Simulation summary

Formula	Space group	System	Theory	Remark	Highest-frequency Γ mode without LO–TO splitting [1/cm]
Ti3Pb	P63/mmc	-	GAM	without LO-TO splitting	272
BiGeTe3	R-3, rhombohedral	-	r2SCAN+D3(BJ)	without LO-TO splitting	289
Sr2CaMg3	P4/mmm	-	GGA-PBEsol	without LO-TO splitting	190
CuSiSO2	Pmc21	-	r2SCAN+D3(BJ)	without LO-TO splitting	960
VCrC	P3m1	on the lattice of HfCrC	GGA-PBEsol	without LO-TO splitting	612
OsP4Si4	P1, triclinic	-	r²SCAN	without LO-TO splitting	530
InOSc3	Pm-3m, cubic	-	MACE-MPA-0 (machine-learned potential)	without LO-TO splitting	362
MoAg	Amm2	-	PET-OMat-S (machine-learned potential)	without LO-TO splitting	238
SnGe7Si4	P1	-	r²SCAN	without LO-TO splitting	466
AgAu2Y	P4/mmm, tetragonal	-	HSE06	without LO-TO splitting	145
AlTe	Fm-3m	-	GGA-PBEsol	without LO-TO splitting	151
Hf2TaW3	P4/mmm, tetragonal	-	HSE06	without LO-TO splitting	172
AgI5Na4	Immm, orthorhombic	-	GGA-PBEsol	without LO-TO splitting	165
As5Ga6Sb	Cm, monoclinic	-	PET-MAD-S 1.6 (machine-learned potential)	without LO-TO splitting	277
BiF4Li	I41/amd, tetragonal	-	HSE06	without LO-TO splitting	456
SnSiGe2	Pm	+2% uniaxial strain along [010]	GGA-PBEsol	without LO-TO splitting	373